| Formula | Symmetry | Theory | Main EELS peak energy (TDDFT) [eV] |
|---|---|---|---|
| orthorhombic ReW2B6 | Cmcm, No. 63 | time-dependent r²SCAN | 26.3 |